formula	space group	method	remark	highest-frequency Γ mode without LO–TO splitting [cm⁻¹]
NbCsRb2O4	I-42m, No. 121	GGA-PBEsol	without LO-TO splitting	798